Compound & Symmetry & System & expt. & Functional & Remark & Result \\
\hline
Ti3Se2Te4 & P3m1, No. 156 & +3% strain applied along the [11-20] axis & - & PBE+D3(BJ) & - & mean strain normal to the load axis -0.708 % \\
YRh3C & Pm-3m, No. 221 & +1.5% strain applied along the [111] axis & - & PET-OMAD-S (machine-learned potential) & - & min. optical phonon freq. at Γ (imag. as negative) 126.2 cm⁻¹ \\
SrAlS2F & P4/mmm, No. 123 & - & - & PET-MAD-S 1.6 (machine-learned potential) & - & formation energy per atom -2.4 eV/atom \\
TaNbN2 & P-6m2, No. 187 & +2% strain applied along the [0001] axis & - & DFT-r2SCAN & - & volume per atom 11 A^3/atom \\
Ni3Cu3Sn2 & Amm2, No. 38 & +3.6% biaxial strain parallel to (001), zero out-of-plane strain & - & DFT-PBEsol & - & density of states within about 0.2 eV of the Fermi energy 0.569 states/eV per atom; energy relative to the unstrained structure 33.36 meV atom⁻¹; average in-plane normal stress (+ tensile, − compressive) 10.45 GPa \\
cinnabar-phase cadmium telluride & - & - & CdTe (phase not stated): Debye temperature 158 K (bulk value) & PET-OMat-S (machine-learned potential) & - & elastic-constant Debye temperature T_D 162.9 K \\
LiPTeO6 & Imma, No. 74 & - & - & DFT-PBEsol & - & volume per atom 12 A^3/atom \\
RuNiGeSi & Pm, No. 6 & - & - & DFT-PBE & - & formation energy per atom -0.4 eV/atom \\
TaWC2 & P4/mmm, No. 123 & +1.2% (001) biaxial strain & - & DFT-PBEsol & - & ε_zz (z normal to the (001) plane) -0.394 % \\
trigonal tellurium & - & - & - & DFT-PBEsol & - & min. optical phonon freq. at Γ (imag. as negative) 81.60 cm⁻¹ \\
AlGa3O6 & R3, No. 146 & -1.5% (0001) biaxial strain & - & PET-OMat-S (machine-learned potential) & - & volume per atom 10 A^3/atom \\
InBNSb & P3m1, No. 156 & +0.75% (11-20) biaxial strain & - & DFT-r2SCAN & - & calculated energy band gap 0.0 eV \\
anti-NiAs-type niobium mononitride & - & input structure in space group P63/mmc & NbN (phase not stated): Debye temperature 309 K & DFT-r2SCAN & - & elastic-constant Debye temperature T_D 758.1 K \\
BaSnZr2O6 & Pmm2, No. 25 & -1.2% (010) biaxial strain & - & HSE06@PBE & - & calculated energy band gap 4.1 eV \\
TaMoS3Se & P3m1, No. 156 & - & - & PBE+D3(BJ) & - & formation energy per atom -1.0 eV/atom \\
BaCaHf2O6 & Pm, No. 6 & - & - & DFT (LDA) & doubtful: it includes the strain energy of another functional's geometry & formation energy per atom -3.7 eV/atom \\
Ga3InAlN5 & Cm, No. 8 & - & - & PET-OMat-S (machine-learned potential) & without LO-TO splitting & ω_max(Γ) 621 cm⁻¹ \\
WMoO6 & P4mm, No. 99 & - & - & rSCAN & doubtful: it includes the strain energy of another functional's geometry & formation energy per atom -2.2 eV/atom \\
In4NPAs2 & Cm & - & - & DFT (LDA) & - & min. optical phonon freq. at Γ (imag. as negative) 31.18 cm⁻¹ \\
SnPb6SeTe6 & R3m, No. 160 & - & - & DFT-PBE & - & formation energy per atom -0.4 eV/atom \\
CrTiCN & R3m, No. 160 & -1% (0001) biaxial strain & - & PET-OMat-S (machine-learned potential) & not the ground state & volume per atom 9 A^3/atom \\
wurtzite zinc telluride & - & - & ZnTe (F-43m): shear modulus 23.5 GPa, Young's modulus 61.1 GPa & DFT (LDA) & - & G_VRH 25.48 GPa; polycrystalline Young's modulus (Hill) 66.21 GPa; elastic tensor component C11 91.86 GPa; elastic tensor component C12 40.72 GPa; elastic tensor component C13 30.23 GPa \\
AuGaSe2 & P3m1 & on the lattice of AuScSe2 & - & revPBE & - & density of states within about 0.2 eV of the Fermi energy 0.257 states/eV per atom \\
Li6CSe & P-6m2, No. 187 & - & - & DFT-PBE & - & D_calc 2.058 g/cm3; ⟨d_NN⟩ 2.188 Å; unit-cell edge length a 4.084 Å; c lattice constant 7.408 Å; average Se-site bond length (11 nearest neighbors) 2.691 Å \\